LiBe$_{2}$F$_{5}$ (P2$_{1}$, no. 4) was studied in DFT (r2SCAN), where its high-frequency dielectric constant ε$_{∞}$ equals 1.80.